Computed values

Calculations on the reaction NH3* + O* → NH2* + OH* on Ir(111) precovered with 6.8 CN per nm² (1.03 nm² cell) with optB88-vdW//rev-vdW-DF2 (remark: not checked against measurements; the layer rearranges into a higher form than its reference, and a lower one may exist; the search may have missed a lower arrangement of the layer) yield a ΔrE for separately adsorbed species of 1.00 eV.

With r2SCAN+rVV10, we obtain for the reaction Si-O + NH3 → Si-NH2 + H-O of one molecule with one Si-O bond in Y₂Si₂O₇ (amorphous) (at one 1.67 Å bond picked as typical, with the attacked Si bonded to 4 O, and the leaving O to 2 Si at an angle of 123° to the bond) (remark: this method missed its lab check on reaction energies; a learned potential made the glass; other bonds change too; the search is unsure in glasses with a metal) an overall reaction energy from the free gas molecule and guest-free glass to the product (negative if downhill) of 1.21 eV.

With RPBE//rev-vdW-DF2, we obtain for decomposition of adsorbed CNH to adsorbed NH and adsorbed atomic carbon on Al/Ru-terminated RuAl(110) (remark: not checked against measurements) a ΔrE for separately adsorbed species of -0.36 eV.

With r2SCAN+rVV10//rev-vdW-DF2, we obtain for the elementary step Mo(CH2CHCH2)(CO)2* + * → Mo(CO)2* + CH2CHCH2* on Mo(111) (remark: this method puts whole depositions too far uphill) a ΔrE for separately adsorbed species of 0.42 eV.

With r2SCAN+rVV10, we obtain for the reaction La-O + HBr → La-Br + H-O of one molecule with one La-O bond in La₂Si₂O₇ (amorphous) (at one 2.41 Å bond picked for a low transition state, with the attacked La bonded to 7 O, and the leaving O to 1 Si and 2 La at angles of 97° and 121° to the bond) (remark: this method missed its lab check on reaction energies; a learned potential made the glass; other bonds change too; the search is unsure in glasses with a metal; the molecule falls apart with no barrier; the attacked bond doesn't fully break) an overall reaction energy from the free gas molecule and guest-free glass to the product (negative if downhill) of -1.42 eV.

Calculations on the reaction HfH(cyclo[CCHCHCHCH])(Cp)* → Hf(cyclo[CCHCHCHCH])(Cp)* + H* on Hf/N-terminated HfN(100) with RPBE//rev-vdW-DF2 (remark: this method puts whole depositions too far uphill) yield a ΔrE for separately adsorbed species of 0.71 eV.

Calculations on the etch step (*Si)2(*SiH)Si(NH2) + HBr(g) → (*Si)(*SiH)SiBr(NH2) + *SiH (HBr breaking the Si-Si back bond) on Si(100)-(2×1), with one NH2 and one H on each dimer, and every NH2 on the same side of the row (1.18 nm² cell) with rev-vdW-DF2//r2SCAN+rVV10 (remark: not checked against measurements) yield a reaction energy from separated reactants to product at the most favorable site found of -0.42 eV.

With RPBE//r2SCAN+rVV10, we obtain for the etch step *RuCl3 + *Cl → RuCl4(g) (the Ru is an adatom, and takes Cl from the terrace) on Ru(101̄0) with its terrace covered by 6.5 Cl per nm² (0.92 nm² cell) (remark: not checked against measurements; a structure isn't fully relaxed; its electronic state is in doubt; r2SCAN+rVV10's magnetism here may be an artefact; the open-shell product is less sure) an E_rxn to the isolated products of 2.60 eV and a desorption energy (E_des) of the gas-phase product of 2.29 eV.

With r2SCAN+rVV10//rev-vdW-DF2, we obtain for the reaction Co(tmeda)Cl2* → CoCl2* + tmeda* on Co/Si-terminated CoSi2(110) (tmeda: tetramethylethylenediamine) (remark: this method puts whole depositions too far uphill) a ΔrE for separately adsorbed species of -0.38 eV.

Calculations on the dissociation of Ta(CH₃O)₄(NH₂)* into Ta(CH₃O)₄(NH)* and H* on N-terminated ε-TaN(101̄1) with r2SCAN+rVV10//rev-vdW-DF2 (remark: this method puts whole depositions too far uphill; a bond is so stretched that an adsorbate may be little more than its pieces) yield a ΔrE for separately adsorbed species of -1.08 eV.

Calculations on the reaction Si-O + H2 → Si-H + H-O of one molecule with one Si-O bond in ZrSiO₄ (amorphous) (at one 1.67 Å bond picked for a low product, with the attacked Si bonded to 4 O, and the leaving O to 1 Si and 2 Zr at angles of 98° and 105° to the bond) with r2SCAN+rVV10 (remark: this method missed its lab check on reaction energies; a learned potential made the glass; the search is unsure in glasses with a metal) yield an overall reaction energy from the free gas molecule and guest-free glass to the product (negative if downhill) of 0.48 eV.

With ωB97M-V//r2SCAN+rVV10, we obtain for the reaction O-Hf(NMe2)3* + O3 → O-Hf(NMe2)2(NMeCH2-OOOH)* (oxidant's insertion; following O-H* + Hf(NMe2)4 → O-Hf(NMe2)3* + HNMe2; the grafted Hf is bonded to two O of the surface) on hydroxylated monoclinic HfO₂(1̄11) with 2.3 terminal and 2.3 bridging OH/nm² (1.31 nm² cell) (remark: not checked against measurements) a reaction energy at the most stable site found, from separated reactants to product of -3.08 eV.

Calculations on the surface reaction CHCHCCHCHCHCCH_ads → CHCCHCHCHCCH_ads + CH_ads over Rh(100) with r2SCAN+rVV10//rev-vdW-DF2 (remark: not checked against measurements) yield a ΔrE for separately adsorbed species of -0.63 eV.

Calculations on the etch step *OH + *OH → *O + H2O(g) (H2O forming from OH and a neighbouring OH; once the site has reacted with 2 HCl) on bare rutile-phase TiO₂(110) slab (1.15 nm² cell) with RPBE//r2SCAN+rVV10 (remark: not checked against measurements; other bonds change too; sensitive to the slab's thickness; the initial surface may have a lower form) yield a reaction energy with products at infinite separation, best site found of 0.71 eV.

Calculations on the etch step *Re + *O → ReO(g) (the Re is an adatom, and takes O from the terrace) on Re(0001) with its terrace covered by 1.0 O per nm² (1.05 nm² cell) with RPBE//r2SCAN+rVV10 (remark: not checked against measurements) yield a reaction energy excluding product desorption of 0.86 eV and a reaction energy, final state the adsorbed product in its most stable form found of 0.41 eV.

With r2SCAN+rVV10//rev-vdW-DF2, we obtain for the reaction SiCH3* → CH3* + Si* on Ni/Si-terminated NiSi(010) (axes b < a < c) (remark: not checked against measurements) a ΔrE for separately adsorbed species of -0.09 eV.